Calculated properties

3C-CSi [F-43m], Pd_Si defect, charge +2; r2SCAN; palladium–carbon distance for the 4 closest carbon neighbors: 2.02 Å; Pd–C stretching force constant for the 4 nearest C neighbors: 7.4 eV/Å²